Computed values

## pristine AlN(10-10), reaction CBr4(g) → CBr3* + Br* (dissociative adsorption; CBr3 goes to the Al atom and Br to the N atom) at two bonded surface atoms (bare Al and bare N), 1.23 nm² cell
r2SCAN+rVV10 results
remark: a much lower form of the product may exist; charges from the smooth valence density
total Bader charge of the atoms that came from the gas (after the step, with any gaseous product gone): -0.88 e

## adsorbate-free GaAs(110), etch step PF3(g) → F (on 1 Ga) + PF2 (on 1 As) (PF3 breaking its P-F bond), 1.35 nm² cell
r2SCAN+rVV10 results
remark: charges from the smooth valence density
net Bader charge on the atoms originating from the gas at the transition state: -0.57 e
sum of the Bader charges of the atoms from the gas phase (products adsorbed): -0.66 e

## a-SiO2 surface at a coverage of 4.1 F nm⁻², etch step (*O)3SiF + ClF3(g) → (*O)2SiF2 + *OClF2 (ClF3 breaking the Si-O back bond), at the Si that starts bonded to F at 1.56, O at 1.61, O at 1.62 and O at 1.64 Å, whose 1.64 Å bond breaks, 1.45 nm² cell
r2SCAN+rVV10 results
remark: one patch of a glass that a learned potential made; one site of one small amorphous model; the surface is metastable, as it has a lower form; charges from the smooth valence density
net Bader charge on the atoms originating from the gas at the transition state: -0.29 e
sum of the Bader charges of the atoms from the gas phase (products adsorbed): -0.50 e

## defective monolayer MoS2 (one top-layer V_S per 16 top S sites), etch step O2(g) → O (on 1 Mo and 1 S) + O (on 3 Mo) (O2 breaking its O-O bond), 1.40 nm² cell
r2SCAN+rVV10 results
remark: charges from the smooth valence density
net Bader charge on the atoms originating from the gas at the transition state: -1.51 e
sum of the Bader charges of the atoms from the gas phase (products adsorbed): -2.17 e

## bare bixbyite In2O3(111) slab, etch step ClF3(g) → ClF2 (on 1 In and 1 O) + F (on 2 In) (ClF3 breaking its Cl-F bond), 1.78 nm² cell
r2SCAN+rVV10 results
remark: charges from the smooth valence density
net Bader charge on the atoms originating from the gas at the transition state: -0.59 e
sum of the Bader charges of the atoms from the gas phase (products adsorbed): -0.70 e

## bare α-Al2O3(0001), reaction SiH2Cl2 → SiH2Cl* + Cl* (dissociative adsorption), 1.37 nm² cell
r2SCAN+rVV10 results
remark: charges from the smooth valence density
net Bader charge on the gas-derived atoms at the transition state: -0.06 e
summed Bader charge of the atoms from the gas phase in the adsorbed-product state: -0.04 e